Computed values

| Compound | System | Functional | Remark | Activation energy for migration of interstitial B along [010] [eV] | Activation energy for migration of interstitial B along [$\bar{1}$00] [eV] |
|---|---|---|---|---|---|
| B diffusion along the coincidence interface of W(001) with TiN(001) | matched at 8:9 surface cells, rotated by 45°, TiN strained by -0.2% and -0.2% | PBEsol | the same calculation in r2SCAN missed its lab check; an idealized interface | 3.25 | 3.25 |